{"compound": "tetragonal La₈RuIr₅", "space_group": "#82", "method": "r²SCAN", "5d-projected local density of states at the Fermi level per eV per lanthanum atom": 0.57, "4f-projected local density of states at the Fermi level per eV per lanthanum atom": 0.059, "4d-projected local density of states at the Fermi level per eV per ruthenium atom": 0.38, "5d-projected local density of states at the Fermi level per eV per iridium atom": 0.19}